Computed values

Within r2SCAN+rVV10, one triplet O2 molecule in glassy SiO2 of low density (static, min.-energy site, 1 cell, d(center–nearest atom) = 3.13 Å in pristine glass, min. contact d(O···O) = 3.13 Å) (remark: the glass is a bond-switching model; the search can miss sites where the gas takes an electron or reacts) is found to have a harmonic vibrational frequency of the guest's highest mode with the glass atoms frozen of 1640 cm^-1, a guest harm. vib. freq. (2nd highest, glass fixed) of 70 cm^-1, a harmonic wavenumber ν̃ of the 3rd highest guest mode in a rigid glass matrix of 60 cm^-1, an ω_harm of the guest (4th highest mode, fixed host) of 40 cm^-1 and an ω_harm of the guest (5th highest mode, fixed host) of 30 cm^-1.